Computed values

According to r2SCAN+SOC, Zr3RuZn2 in No. 139 (ordering with I4/mmm symmetry, 56% of pairs unlike) has a density of states within about 0.4 eV of the Fermi level of 0.488 states/eV per atom.

According to MEAM (force field), Pt5Cu in No. 65 has a lowest optical phonon at the zone centre (negative if imaginary) of 101.6 cm⁻¹.

According to GGA-PBEsol, SnGe4Si7 in P3m1 (-1.5% biaxial strain in the (0001) plane) has a calculated band gap of 0.00 eV.

At the SevenNet-0 (machine-learned potential) level, Cu2Cr3TaS8 in R-3m (remark: not the ground state) shows a volume of 17.7 Å³/atom.

Experimentally, CO2 (cubic, Pa-3) has a density of 1.56 g/cm³ (194 K). According to HSE06+D3, CO2 in No. 136 has a lattice constant c of 4.818 Å, a density of 1.613 g/cm³, a mean distance to the nearest neighbour of 1.162 Å, a shortest distance from C to its first shell of neighbours of 1.162 Å and a longest distance from C to its first shell of neighbours of 1.162 Å.

According to SevenNet-l3i5 (machine-learned potential), TiMo7 in Cmmm (-3% biaxial strain in the (100) plane, other dimensions held) has an energy relative to the unstrained cell of 50.88 meV/atom and a mean in-plane stress, positive in tension of -18.31 GPa.

At the SevenNet-0 (machine-learned potential) level, SrIrAlO6 in P-31c shows a formation energy of -1.81 eV/atom.

At the SevenNet-l3i5 (machine-learned potential) level, Fe2NiIrGe8 in No. 71 shows a formation energy of -0.06 eV/atom.

At the WC level, MoCu2 in I4/mmm shows a density of states within about 0.2 eV of the Fermi level of 0.636 states/eV per atom and a mean Fermi velocity of 5.318 10⁵ m/s.

At the GGA-PBEsol level, ordered In0.6Al0.4P in No. 160 (remark: doubtful) shows a mean electronic relative permittivity of 9.835 and a long-wavelength refractive index (mean over directions) of 3.136.

According to BLYP, ordered Mo0.5W0.5Co2Ni in No. 65 (-1.2% isotropic strain within the (010) plane) has a density of states within about 0.2 eV of the Fermi level of 1.134 states/eV per atom.

According to r2SCAN+rVV10, K4Co7O16 in No. 4 has a magnetic moment of 0.41 μB/atom.